Computed values

| compound | system | theory | remark | result |
|---|---|---|---|---|
| interstitial oxygen just below the aluminum-terminated (100) surface of NiAl | 7 O* per cell, areal density 10.6 nm⁻², weakest-binding one moved to its minimum-energy site 2.15–4.3 Å under the surface, other O* staying adsorbed | rev-vdW-DF2 | the layer reconstructs the surface, and other reconstructions may be lower; a whole plane shifted sideways, so it may depend on the slab's size; metastable, as a structure with another adatom moved lies lower | signed vertical distance of O above the clean slab's top atoms -2.41 Å; d_min(O–Al) 1.89 Å; d_min(O–Ni) 2.10 Å; distance from O to its nearest O neighbor in the adlayer 4.47 Å; O Bader charge -1.65 e |
| transition state for diffusion of O into the TiN(100) surface | 4 O adatoms per cell (5.6 per nm²), the least tightly bound one between its lowest-energy adsorbed and absorbed (up to 2.15 Å deep) states, the rest staying on the surface | rev-vdW-DF2 | - | signed vertical distance of O above the clean slab's top atoms 0.62 Å; d_min(O–N) 1.44 Å; d_min(O–Ti) 1.99 Å; distance from O to its nearest O neighbor in the adlayer 2.91 Å; O Bader charge -0.89 e |
| transition state for inward diffusion of O at RuAl(110) with mixed Al/Ru termination | most weakly held atom of an adsorbed O layer, 10.5 atoms per nm² (8 per cell), remainder left on the surface, between the shallow (≤ 2.15 Å) and deeper (2.15–4.3 Å) minima, both lowest-energy sites | rev-vdW-DF2 | - | signed vertical distance of O above the clean slab's top atoms -1.90 Å; d_min(O–Al) 1.80 Å; d_min(O–Ru) 2.02 Å; distance from O to its nearest O neighbor in the adlayer 3.75 Å; O Bader charge -1.32 e |
| interstitial oxygen just below the rhodium (100) surface | least strongly bound atom of the O adlayer (5.2 nm⁻², 3 per cell), lowest-energy site at a depth of up to 2.15 Å, other adatoms remaining on the surface | rev-vdW-DF2 | - | signed vertical distance of O above the clean slab's top atoms -0.38 Å; d_min(O–Rh) 1.94 Å; distance from O to its nearest O neighbor in the adlayer 3.89 Å; O Bader charge -0.85 e |